Computed values

At the DFT-PBE level, monoclinic TiMoNi4 intermetallic (space group C2/m, #12) shows a calculated VBM–CBM gap of 0.00 eV.

According to DFT-PBE, a t-zirconium oxide(100) slab (9.1 Å thin film) has a calculated min. direct gap of 3.059 eV. Experimentally, ZrO2 (tetragonal, P42/nmc) has a smallest direct gap of 5.87 eV (film, nanostructure, 5 nm layers in Al2O3 nanolaminate, Al2O3 absorption subtracted, optical transmission and reflection).

At the rev-vdW-DF2 level, a sheet of SnGeSSe (space group Pm) (1 layer) shows a calculated VBM–CBM gap of 1.10 eV.

According to PET-OMat-S (machine-learned potential), a Na dopant on a Ca site (next to 1 Ca, 12 Mg and 3 Sr) in trigonal ordered Sr0.25Ca0.75Mg2 (space group P3m1, #156) (sublattice concentration 1/9) has a substitutional energy of 0.41 eV.

At the DFT (LDA) level, a sheet of Sn3Ge5S4Se4 (space group Pm) (1 layer) shows a hole conductivity effective mass (directional harmonic mean) of 0.481 mₑ.

At the DFT-PBEsol level, a Bi dopant on a Te site in wurtzite zinc telluride (space group P6_3mc, #186) (sublattice concentration 1/18) shows a substitutional energy of 1.89 eV.

According to HSE06@PBE, a two-dimensional crystal of alpha-lead monoxide (space group P4/nmm, #129) (1 ML) has an E_vac − E_CBM of 1.81 eV.

According to DFT-PBE, monoclinic FeZr2HfSc3Te2 (space group Pm, #6) (remark: doubtful) has a calculated VBM–CBM gap of 0.00 eV.

According to rev-vdW-DF2, rhombohedral BiSnSbTe4 (space group R3m, #160) has a cell parameter a of 4.412 Å, a lattice constant c of 41.80 Å, a ρ of 6.786 g/cm^3, a mean nearest-neighbour (NN) spacing of 3.105 Å and a mean layer spacing of 13.94 Å.

At the DFT-PBEsol level, a slab cut parallel to the (10-10) plane of SnCu intermetallic (thickness ≈ 11 Å) (remark: doubtful) shows a density of states N(E) averaged over approximately EF ± 0.2 eV of 0.463 states/eV per atom.

According to DFT-PBEsol, the (100) surface of NaAgO2 (space group C2/m) (8.4 Å film) has an ionization potential of 5.46 eV.

According to DFT (r2SCAN), a Nb dopant on a Mo site in hexagonal MoRu intermetallic (space group P-6m2, #187) (sublattice concentration 1/18) has a substitutional energy of -0.08 eV.